dehydrated a-SiO2 surface carrying free OH groups (1.4 per nm²) alongside strained, exposed Si atoms, C atom (bonded to 3 H and Hf) of intact adsorbed Hf(MeCp)2Me(OMe), adsorbed at an areal density of 0.69/nm² / HSE06 ΔSCF on r²SCAN+rVV10 geometries (remark: its lab check passed, but had no case like this; one small patch, and a learned potential made the glass; the surface is metastable, as it has a lower form) / C 1s core-level binding energy (CLBE, from the surface's pre-adsorption vacuum level, aligned to one measured peak) 288.20 eV
clean (010)-oriented NiSi surface (Pnma convention, b shorter than a and c), C atom (in C2H5; bonded to 3 H and C; one of 2 alike) of reacted GaEt3 (split into C2H5Ga (on Ni) and 2 × C2H5 (on Si)), adsorbed at an areal density of 0.89/nm² / r²SCAN ΔSCF on r²SCAN+rVV10 geometries (remark: its lab check passed, but had no case like this; the thin slab distorts; the surface is metastable, as it has a lower form; other products may be lower) / C 1s core-electron binding energy (CEBE) from EF on a scale anchored to one measured line 284.40 eV
hydroxylated α-Al2O3(0001), with 15.3 bridging OH per nm², C atom (in C3H8AlO2; bonded to H, O and 2 C) of the adsorbed product of the step O-AlMe(OiPr)* + H2O → O-Al(OH)(OiPr)* + CH4 (earlier: AlMe2(OiPr) monomer binds at O-H and loses Me as CH4), coverage 0.73 per nm² / HSE06 ΔSCF on r²SCAN+rVV10 geometries (remark: its lab check passed, but had no case like this; the product may have lower forms) / C 1s core-level binding energy (CLBE, from the surface's pre-adsorption vacuum level, aligned to one measured peak) 290.55 eV
Ir(111) surface with a 1/4 ML (2×2) oxygen overlayer in fcc hollow sites, C atom (bonded to 2 F, and to Ir of the surface) of intact adsorbed CF2, adsorbed at an areal density of 0.98/nm² / PBEsol ΔSCF on r²SCAN+rVV10 geometries (remark: its lab check passed, but had no case like this; at best metastable, as a reacted form is lower) / C 1s core-electron binding energy (CEBE) from EF on a scale anchored to one measured line 287.71 eV
pristine C54 TiSi2(001), C atom (in C6H7; bonded to 3 C, and to Ti of the surface) of reacted Pt(MeCp)Me3 (split into C3H9Pt (on Si and Ti) and C6H7 (on Ti)), adsorbed at an areal density of 0.64/nm² / RPBE ΔSCF on r²SCAN+rVV10 geometries (remark: its lab check passed, but had no case like this; the thin slab distorts; the surface is metastable, as it has a lower form; other products may be lower) / C 1s core-electron binding energy (CEBE) from EF on a scale anchored to one measured line 284.65 eV
NH2/NH-terminated β-Si3N4(0001) with 6.0 NH2 nm⁻² and 6.0 NH nm⁻², C atom (in C13H17HfO; bonded to 3 H and C; one of 2 alike) of the adsorbed product of the step N-H* + Hf(MeCp)2Me(OMe) → N-Hf(MeCp)2(OMe)* + CH4, adsorbed at an areal density of 0.67/nm² / HSE06 ΔSCF on r²SCAN+rVV10 geometries (remark: its lab check passed, but had no case like this; the product may have lower forms) / C 1s core-level binding energy (CLBE, from the surface's pre-adsorption vacuum level, aligned to one measured peak) 289.76 eV
bare Mo(110) slab, C atom (bonded to H and 2 C, and to Mo of the surface; C-C 1.43 to 1.45 Å, C-surface Mo 2.53 Å; one of 3 alike) of intact adsorbed benzaldehyde, adsorbed at an areal density of 0.89/nm² / RPBE ΔSCF on r²SCAN+rVV10 geometries (remark: its lab check passed, but had no case like this) / C 1s core-electron binding energy (CEBE) from EF on a scale anchored to one measured line 284.61 eV
(2×2)-O_hcp/Ru(0001) at θ_O = 0.25, C atom (in C8H10O2Ru; bonded to 3 C and Ru; one of 2 alike) of the adsorbed product of the step Ru(dmbd)(CO)3 → Ru(dmbd)(CO)2* + CO* (dmbd = 2,3-dimethylbutadiene), adsorbed at an areal density of 0.99/nm² / PBEsol ΔSCF on r²SCAN+rVV10 geometries (remark: its lab check passed, but had no case like this; the product may have lower forms) / C 1s core-electron binding energy (CEBE) from EF on a scale anchored to one measured line 284.60 eV